Computed values

Formula; Space group; System; Method; Result
SrB2O4; Pbcn, #60; -; r2SCAN0; calculated band gap 7.89 eV
Na4SnO4; P-1; -; r²SCAN; "density 3.42 g/cm³; energy above competing phases 26 meV/atom; cohesive energy 3.81 eV/atom"
MgBeS2; I-42d, #122; temperature: 300; Boltzmann equation in PET-MAD, on a structure that the potential relaxed and DFT didn't; "share of the lattice thermal conductivity that is tunnelling between modes at 300 K by the Boltzmann equation in a learned potential 1.16 %; share of the heat-carrying phonons' scattering that is by four-phonon collisions at 300 K by the Boltzmann equation in a learned potential 6.2 %; free path beyond which half of the heat is carried at 300 K by the Boltzmann equation in a learned potential 88.5 nm; lattice thermal conductivity along a at 300 K by the Boltzmann equation in a learned potential 25.98 W/(m K); lattice thermal conductivity along b at 300 K by the Boltzmann equation in a learned potential 25.98 W/(m K); lattice thermal conductivity along c at 300 K by the Boltzmann equation in a learned potential 21.80 W/(m K)"
KGe2AsTe; P42, #77; -; r²SCAN; bulk modulus 31 GPa